DFT results

r2SCAN, harmonic run on HfNbSn [I4/mmm] finished: r2SCAN frequency of the lowest optical mode at Γ (negative values denote imaginary frequencies) = 69 cm-1, frequency of the top phonon branch at Γ at the r2SCAN level, ignoring LO-TO splitting = 244 cm-1, min. cell-doubling phonon freq. (r2SCAN, imaginary as negative) = -42 cm-1, wavenumber of the largest imaginary mode at the r²SCAN level (written as negative, 0 if absent) = -42 cm-1, maximum phonon frequency (r2SCAN) = 252 cm-1
r2SCAN, harmonic run on HgSb2 [P-3m1] finished: r2SCAN frequency of the lowest optical mode at Γ (negative values denote imaginary frequencies) = 58 cm-1, frequency of the top phonon branch at Γ at the r2SCAN level, ignoring LO-TO splitting = 152 cm-1, min. cell-doubling phonon freq. (r2SCAN, imaginary as negative) = 30 cm-1, wavenumber of the largest imaginary mode at the r²SCAN level (written as negative, 0 if absent) = 0 cm-1, maximum phonon frequency (r2SCAN) = 166 cm-1, r²SCAN mean phonon frequency = 78 cm-1
r2SCAN+rVV10, harmonic run on HgNi4Sb12 [Im-3] finished: r2SCAN frequency of the lowest optical mode at Γ (negative values denote imaginary frequencies) = 48 cm-1, frequency of the top phonon branch at Γ at the r2SCAN level, ignoring LO-TO splitting = 218 cm-1, min. cell-doubling phonon freq. (r2SCAN, imaginary as negative) = 38 cm-1, wavenumber of the largest imaginary mode at the r²SCAN level (written as negative, 0 if absent) = 0 cm-1, maximum phonon frequency (r2SCAN) = 220 cm-1, r²SCAN mean phonon frequency = 129 cm-1
r2SCAN+rVV10, harmonic run on CdMg3S4 [Cmmm] finished: r2SCAN frequency of the lowest optical mode at Γ (negative values denote imaginary frequencies) = 91 cm-1, frequency of the top phonon branch at Γ at the r2SCAN level, ignoring LO-TO splitting = 335 cm-1, min. cell-doubling phonon freq. (r2SCAN, imaginary as negative) = 66 cm-1, wavenumber of the largest imaginary mode at the r²SCAN level (written as negative, 0 if absent) = 0 cm-1, maximum phonon frequency (r2SCAN) = 388 cm-1, r²SCAN mean phonon frequency = 206 cm-1
r2SCAN, harmonic run on Y4AsTe3 [Cmmm] finished: r2SCAN frequency of the lowest optical mode at Γ (negative values denote imaginary frequencies) = 55 cm-1, frequency of the top phonon branch at Γ at the r2SCAN level, ignoring LO-TO splitting = 214 cm-1, min. cell-doubling phonon freq. (r2SCAN, imaginary as negative) = 40 cm-1, wavenumber of the largest imaginary mode at the r²SCAN level (written as negative, 0 if absent) = 0 cm-1, maximum phonon frequency (r2SCAN) = 215 cm-1, r²SCAN mean phonon frequency = 124 cm-1
r2SCAN, harmonic run on half-Heusler BiHoNi, element: Ni finished: r2SCAN frequency of the lowest optical mode at Γ (negative values denote imaginary frequencies) = 134 cm-1, frequency of the top phonon branch at Γ at the r2SCAN level, ignoring LO-TO splitting = 168 cm-1, min. cell-doubling phonon freq. (r2SCAN, imaginary as negative) = 67 cm-1, wavenumber of the largest imaginary mode at the r²SCAN level (written as negative, 0 if absent) = 0 cm-1, maximum phonon frequency (r2SCAN) = 181 cm-1, r²SCAN mean phonon frequency = 123 cm-1
r2SCAN+rVV10, harmonic run on BaHgSe2 [Pmc21], element: Hg finished: r2SCAN frequency of the lowest optical mode at Γ (negative values denote imaginary frequencies) = 21 cm-1, frequency of the top phonon branch at Γ at the r2SCAN level, ignoring LO-TO splitting = 240 cm-1, min. cell-doubling phonon freq. (r2SCAN, imaginary as negative) = 15 cm-1, wavenumber of the largest imaginary mode at the r²SCAN level (written as negative, 0 if absent) = 0 cm-1, maximum phonon frequency (r2SCAN) = 245 cm-1, r²SCAN mean phonon frequency = 100 cm-1
r2SCAN, harmonic run on Ba2SnTe3 [C2/c] finished: r2SCAN frequency of the lowest optical mode at Γ (negative values denote imaginary frequencies) = -23 cm-1, frequency of the top phonon branch at Γ at the r2SCAN level, ignoring LO-TO splitting = 121 cm-1, min. cell-doubling phonon freq. (r2SCAN, imaginary as negative) = -25 cm-1, wavenumber of the largest imaginary mode at the r²SCAN level (written as negative, 0 if absent) = -25 cm-1, maximum phonon frequency (r2SCAN) = 145 cm-1
r2SCAN, harmonic run on Au2Ba4O8Sr [I4/mmm] finished: r2SCAN frequency of the lowest optical mode at Γ (negative values denote imaginary frequencies) = 47 cm-1, frequency of the top phonon branch at Γ at the r2SCAN level, ignoring LO-TO splitting = 549 cm-1, min. cell-doubling phonon freq. (r2SCAN, imaginary as negative) = -38 cm-1, wavenumber of the largest imaginary mode at the r²SCAN level (written as negative, 0 if absent) = -38 cm-1, maximum phonon frequency (r2SCAN) = 572 cm-1
r2SCAN, harmonic run on CaAgAsO4 [Pnma] finished: r2SCAN frequency of the lowest optical mode at Γ (negative values denote imaginary frequencies) = -12 cm-1, frequency of the top phonon branch at Γ at the r2SCAN level, ignoring LO-TO splitting = 855 cm-1, min. cell-doubling phonon freq. (r2SCAN, imaginary as negative) = -12 cm-1, wavenumber of the largest imaginary mode at the r²SCAN level (written as negative, 0 if absent) = -12 cm-1, maximum phonon frequency (r2SCAN) = 877 cm-1
r2SCAN, harmonic run on Rh2W [Pnma] finished: r2SCAN frequency of the lowest optical mode at Γ (negative values denote imaginary frequencies) = 112 cm-1, frequency of the top phonon branch at Γ at the r2SCAN level, ignoring LO-TO splitting = 257 cm-1, min. cell-doubling phonon freq. (r2SCAN, imaginary as negative) = 61 cm-1, wavenumber of the largest imaginary mode at the r²SCAN level (written as negative, 0 if absent) = 0 cm-1, maximum phonon frequency (r2SCAN) = 265 cm-1, r²SCAN mean phonon frequency = 176 cm-1
r2SCAN, harmonic run on As32Be16Ge15Sn [P-4] finished: r2SCAN frequency of the lowest optical mode at Γ (negative values denote imaginary frequencies) = 72 cm-1, frequency of the top phonon branch at Γ at the r2SCAN level, ignoring LO-TO splitting = 550 cm-1, min. cell-doubling phonon freq. (r2SCAN, imaginary as negative) = 53 cm-1, wavenumber of the largest imaginary mode at the r²SCAN level (written as negative, 0 if absent) = 0 cm-1, maximum phonon frequency (r2SCAN) = 551 cm-1, r²SCAN mean phonon frequency = 262 cm-1
r2SCAN, harmonic run on CuO3Ta [R-3c] finished: r2SCAN frequency of the lowest optical mode at Γ (negative values denote imaginary frequencies) = 37 cm-1, frequency of the top phonon branch at Γ at the r2SCAN level, ignoring LO-TO splitting = 847 cm-1, min. cell-doubling phonon freq. (r2SCAN, imaginary as negative) = -16 cm-1, wavenumber of the largest imaginary mode at the r²SCAN level (written as negative, 0 if absent) = -16 cm-1, maximum phonon frequency (r2SCAN) = 847 cm-1
r2SCAN+rVV10, harmonic run on CuAlTeSe [I212121] finished: r2SCAN frequency of the lowest optical mode at Γ (negative values denote imaginary frequencies) = 58 cm-1, frequency of the top phonon branch at Γ at the r2SCAN level, ignoring LO-TO splitting = 344 cm-1, min. cell-doubling phonon freq. (r2SCAN, imaginary as negative) = 46 cm-1, wavenumber of the largest imaginary mode at the r²SCAN level (written as negative, 0 if absent) = 0 cm-1, maximum phonon frequency (r2SCAN) = 362 cm-1, r²SCAN mean phonon frequency = 173 cm-1
r2SCAN, harmonic run on AlC2Nb3 [P63/mmc], element: Al finished: r2SCAN frequency of the lowest optical mode at Γ (negative values denote imaginary frequencies) = 65 cm-1, frequency of the top phonon branch at Γ at the r2SCAN level, ignoring LO-TO splitting = 637 cm-1, min. cell-doubling phonon freq. (r2SCAN, imaginary as negative) = 41 cm-1, wavenumber of the largest imaginary mode at the r²SCAN level (written as negative, 0 if absent) = 0 cm-1, maximum phonon frequency (r2SCAN) = 658 cm-1, r²SCAN mean phonon frequency = 348 cm-1
r2SCAN, harmonic run on AgHg2BS4 [I-42m] finished: r2SCAN frequency of the lowest optical mode at Γ (negative values denote imaginary frequencies) = 8 cm-1, frequency of the top phonon branch at Γ at the r2SCAN level, ignoring LO-TO splitting = 589 cm-1, min. cell-doubling phonon freq. (r2SCAN, imaginary as negative) = 17 cm-1, wavenumber of the largest imaginary mode at the r²SCAN level (written as negative, 0 if absent) = 0 cm-1, maximum phonon frequency (r2SCAN) = 624 cm-1, r²SCAN mean phonon frequency = 223 cm-1